[r²SCAN] NbRh3 (Pm-3m): reflectance (λ = 450 nm) = 68 %, reflectance (λ = 550 nm) = 62 %, reflectance (λ = 633 nm) = 65 %, reflectance (λ = 650 nm) = 66 %
[r²SCAN] Y2CuGa (Fm-3m): reflectance (λ = 450 nm) = 48 %, reflectance (λ = 550 nm) = 46 %, reflectance (λ = 633 nm) = 51 %, reflectance (λ = 650 nm) = 51 %
[r2SCAN+rVV10] Ag2As2Se5 (C2/m): reflectance (λ = 450 nm) = 26 %, reflectance (λ = 550 nm) = 31 %, reflectance (λ = 633 nm) = 36 %, reflectance (λ = 650 nm) = 36 %
[r²SCAN] Zn3Ga4 (R-3): reflectance (λ = 450 nm) = 92 %, reflectance (λ = 550 nm) = 92 %, reflectance (λ = 633 nm) = 93 %, reflectance (λ = 650 nm) = 93 %
[r2SCAN+rVV10] La6AsTe3S2 (C2/m): reflectance (λ = 450 nm) = 22 %, reflectance (λ = 550 nm) = 17 %, reflectance (λ = 633 nm) = 13 %, reflectance (λ = 650 nm) = 15 %
[r2SCAN+rVV10] Co2Se3S (C2/m): reflectance (λ = 450 nm) = 50 %, reflectance (λ = 550 nm) = 48 %, reflectance (λ = 633 nm) = 48 %, reflectance (λ = 650 nm) = 47 %
[r²SCAN] Hf2Ga2Al (Fdd2): reflectance (λ = 450 nm) = 47 %, reflectance (λ = 550 nm) = 50 %, reflectance (λ = 633 nm) = 52 %, reflectance (λ = 650 nm) = 52 %
[r²SCAN] Au8AlSn2 (C2/m): reflectance (λ = 450 nm) = 70 %, reflectance (λ = 550 nm) = 76 %, reflectance (λ = 633 nm) = 75 %, reflectance (λ = 650 nm) = 75 %
[r²SCAN] ZrPdIn2 (Cmcm): reflectance (λ = 450 nm) = 44 %, reflectance (λ = 550 nm) = 53 %, reflectance (λ = 633 nm) = 50 %, reflectance (λ = 650 nm) = 50 %
[r²SCAN] ZrTi3N (Pm-3m): reflectance (λ = 450 nm) = 59 %, reflectance (λ = 550 nm) = 53 %, reflectance (λ = 633 nm) = 54 %, reflectance (λ = 650 nm) = 55 %
[r²SCAN] Sr2AuIn (P21/m): reflectance (λ = 450 nm) = 41 %, reflectance (λ = 550 nm) = 62 %, reflectance (λ = 633 nm) = 67 %, reflectance (λ = 650 nm) = 68 %
[r²SCAN] theta-tantalum(III) nitride: reflectance (λ = 450 nm) = 42 %, reflectance (λ = 550 nm) = 41 %, reflectance (λ = 633 nm) = 41 %, reflectance (λ = 650 nm) = 41 %
[r²SCAN] Fe3Sn2S2 (R-3m): reflectance (λ = 450 nm) = 40 %, reflectance (λ = 550 nm) = 51 %, reflectance (λ = 633 nm) = 53 %, reflectance (λ = 650 nm) = 53 %
[r²SCAN] Ti2Mn (I4/mmm): reflectance (λ = 450 nm) = 57 %, reflectance (λ = 550 nm) = 56 %, reflectance (λ = 633 nm) = 54 %, reflectance (λ = 650 nm) = 55 %
[r²SCAN] ThPu2C2 (R-3m): reflectance (λ = 450 nm) = 37 %, reflectance (λ = 550 nm) = 43 %, reflectance (λ = 633 nm) = 53 %, reflectance (λ = 650 nm) = 53 %
[r²SCAN] ScHfPd2 (Fm-3m): reflectance (λ = 450 nm) = 19 %, reflectance (λ = 550 nm) = 47 %, reflectance (λ = 633 nm) = 60 %, reflectance (λ = 650 nm) = 62 %
[r²SCAN] ScPt5 (P-62m): reflectance (λ = 450 nm) = 53 %, reflectance (λ = 550 nm) = 58 %, reflectance (λ = 633 nm) = 65 %, reflectance (λ = 650 nm) = 66 %
[r²SCAN] BaNi2Si (Pmmn): reflectance (λ = 450 nm) = 44 %, reflectance (λ = 550 nm) = 55 %, reflectance (λ = 633 nm) = 54 %, reflectance (λ = 650 nm) = 54 %
[r²SCAN] YRuIn3 (Pm-3m): reflectance (λ = 450 nm) = 43 %, reflectance (λ = 550 nm) = 53 %, reflectance (λ = 633 nm) = 55 %, reflectance (λ = 650 nm) = 54 %
[r²SCAN] NiZnGa4 (P4/mcc): reflectance (λ = 450 nm) = 71 %, reflectance (λ = 550 nm) = 73 %, reflectance (λ = 633 nm) = 75 %, reflectance (λ = 650 nm) = 75 %
[r²SCAN] MnPd4Au4 (I4/mmm): reflectance (λ = 450 nm) = 54 %, reflectance (λ = 550 nm) = 55 %, reflectance (λ = 633 nm) = 58 %, reflectance (λ = 650 nm) = 58 %
[r²SCAN] MgHfTi (Cmcm): reflectance (λ = 450 nm) = 58 %, reflectance (λ = 550 nm) = 63 %, reflectance (λ = 633 nm) = 64 %, reflectance (λ = 650 nm) = 63 %
[r²SCAN] LaCuGaAl (R3m): reflectance (λ = 450 nm) = 44 %, reflectance (λ = 550 nm) = 47 %, reflectance (λ = 633 nm) = 49 %, reflectance (λ = 650 nm) = 48 %
[r²SCAN] Sr3Pt4Ga7 (C2/m): reflectance (λ = 450 nm) = 56 %, reflectance (λ = 550 nm) = 63 %, reflectance (λ = 633 nm) = 65 %, reflectance (λ = 650 nm) = 66 %
[r²SCAN] Eu2ZnP2 (Cmc2_1): reflectance (λ = 450 nm) = 35 %, reflectance (λ = 550 nm) = 31 %, reflectance (λ = 633 nm) = 28 %, reflectance (λ = 650 nm) = 28 %
[r²SCAN] Ca5Ni3 (I4/mcm): reflectance (λ = 450 nm) = 53 %, reflectance (λ = 550 nm) = 55 %, reflectance (λ = 633 nm) = 59 %, reflectance (λ = 650 nm) = 59 %
[r²SCAN] Sc3Zr4Al (Immm): reflectance (λ = 450 nm) = 58 %, reflectance (λ = 550 nm) = 56 %, reflectance (λ = 633 nm) = 56 %, reflectance (λ = 650 nm) = 56 %
[r²SCAN] VMo4 (R-3m): reflectance (λ = 450 nm) = 58 %, reflectance (λ = 550 nm) = 59 %, reflectance (λ = 633 nm) = 60 %, reflectance (λ = 650 nm) = 61 %
[r2SCAN+rVV10] Sr4Se3 (R-3m): reflectance (λ = 450 nm) = 11 %, reflectance (λ = 550 nm) = 18 %, reflectance (λ = 633 nm) = 13 %, reflectance (λ = 650 nm) = 13 %
[r²SCAN] Sc2ZrPt9 (P4/mmm): reflectance (λ = 450 nm) = 62 %, reflectance (λ = 550 nm) = 58 %, reflectance (λ = 633 nm) = 58 %, reflectance (λ = 650 nm) = 57 %
[r²SCAN] TaVRh (P4mm): reflectance (λ = 450 nm) = 56 %, reflectance (λ = 550 nm) = 59 %, reflectance (λ = 633 nm) = 62 %, reflectance (λ = 650 nm) = 62 %
[r²SCAN] ZrNbRu2 (P4/mmm): reflectance (λ = 450 nm) = 56 %, reflectance (λ = 550 nm) = 54 %, reflectance (λ = 633 nm) = 52 %, reflectance (λ = 650 nm) = 51 %